Simulation summary

4H-CSi, Ge atom occupying a C lattice site, 4H polytype, hexagonal (h) C site, charge +1, 1 unpaired electron
functional: HSE06
remark: rough, as its electronic state depends on the k-points
nearest-neighbor Ge–Si distance: 2.18 angstrom
separation of germanium from its 2nd nearest neighbouring silicon atom: 2.19 angstrom
germanium–silicon separation for the 3rd to 4th closest neighbouring silicon atoms: 2.20 angstrom

zinc-blende Ge0.5Si0.5, ordered model
functional: HSE06
Ge–Si distance to the 4 nearest Si neighbors: 2.40 angstrom
Ge–Si stretching force constant for the 4 nearest Si neighbors: 7.7 eV/Å²